Simulation summary

With PET-MAD-S 1.6 (machine-learned potential), we obtain for Mg3Pd4Zn2 (P-3m1, no. 164) a C44 of 32.55 GPa, a νH of 0.358, a vL (polycrystal) of 4.280 km s⁻¹, a transverse acoustic velocity vT in polycrystalline form of 2.014 km s⁻¹ and a ΘD (elastic) of 272.2 K.

With PET-OMat-S (machine-learned potential), we obtain for Ag2Rh3Zn (P4/mmm) a C44 of 74.07 GPa, a νH of 0.347, a vL (polycrystal) of 4.461 km s⁻¹, a transverse acoustic velocity vT in polycrystalline form of 2.159 km s⁻¹ and a ΘD (elastic) of 291.5 K.